DFT results

Compound  System  Functional  Remark  Result
Si–Ge oxidation by H2SO5(aq) in SiGe modeled as the Si(GeH3)(OH)2-GeH3 cluster  3 further explicit waters, etchant at 1 mol/L, its parts already together, multistep oxidation  ωB97M-V/SMD//B3LYP-D4  this method missed its lab check; ωB97M-V's barriers for Ge and SiGe are far above those from measured etch rates  Gibbs energy barrier at 25 °C (largest rise from the reactants or any minimum reached first) 78.9 kJ/mol; log10 of the Eyring rate per bond in s⁻¹ (25 °C, 1 mol/L of preassociated etchant) -1.0
the aqueous cleavage of the Si-O bond of Si(CH3)2-O in the ring Si(CH3)2O(SiH2O)3 (a cluster model of a low-k organosilicate) by HF  3 further explicit waters, etchant at 1 mol/L, associative path  r2SCAN-D4/SMD//B3LYP-D4  this method missed its lab check  Gibbs energy barrier at 25 °C (largest rise from the reactants or any minimum reached first) 92.2 kJ/mol; log10 of the Eyring rate per bond in s⁻¹ (25 °C, 1 mol/L of etchant) -3.4